IrBr2F2 (#65) | r2SCAN, from the optical spectrum | intraband plasma energy ħω_p: 2.49 eV
yttrium nickel phosphide (YNiP) (#109) | r2SCAN, from the optical spectrum | intraband plasma energy ħω_p: 3.62 eV
lithium barium bismuth telluride (LiBaBiTe) (#129) | r2SCAN+rVV10, from the optical spectrum | intraband plasma energy ħω_p: 4.44 eV
scandium rhodium platinum phosphide (ScRh4PtP) (#123) | r2SCAN, from the optical spectrum | intraband plasma energy ħω_p: 4.71 eV
strontium niobium oxide (Sr2NbO4) (#123), wavelength: 633, thickness: 10 | r2SCAN+rVV10, from the optical spectrum | intraband plasma energy ħω_p: 3.20 eV
yttrium ruthenium arsenide (YRu2As2) (#139), wavelength: 633, thickness: 10 | PBEsol, from the optical spectrum | intraband plasma energy ħω_p: 4.02 eV
YNiIn intermetallic (#189) | r2SCAN, from the optical spectrum | intraband plasma energy ħω_p: 3.79 eV
Mg3Pd3Sn2Ge (Imm2) | r2SCAN, from the optical spectrum | intraband plasma energy ħω_p: 6.63 eV
hafnium cobalt telluride (Hf6CoTe2) (#189), wavelength: 633, thickness: 10 | r2SCAN+rVV10, from the optical spectrum | intraband plasma energy ħω_p: 3.39 eV
WGaAl4 (P6322) | r2SCAN, from the optical spectrum | intraband plasma energy ħω_p: 3.96 eV
lutetium hafnium nitride (LuHfN2) (#141) | r2SCAN, from the optical spectrum | intraband plasma energy ħω_p: 6.67 eV
Lu2Mg3Pd5 intermetallic (#166) | r2SCAN, from the optical spectrum | intraband plasma energy ħω_p: 6.22 eV
palladium antimonide (PdSb2) (#58) | r2SCAN, from the optical spectrum | intraband plasma energy ħω_p: 4.43 eV
BaThTe2 (P63/mmc) | r2SCAN, from the optical spectrum | intraband plasma energy ħω_p: 2.57 eV
Li2Mg5Hf10N16 (R-3m), wavelength: 633, thickness: 10 | r2SCAN, from the optical spectrum | intraband plasma energy ħω_p: 3.29 eV
lead niobium selenide (PbNb5Se8) (#12) | r2SCAN, from the optical spectrum | intraband plasma energy ħω_p: 1.82 eV